Simulation summary

TASK predicts that the N-decorated V_O near the interface between the (001) face of monoclinic HfO2 and amorphous SiO2 (0.8 Å inside the m-HfO2 layer, measured from interface 2) (remark: one site in one model; a metastable level in HSE06; the same calculation in HSE06 missed its lab check) has an E(+1/0) − Ev, m-HfO2 of 1.97 eV and an E(0/-1) − Ev, m-HfO2 of 1.71 eV.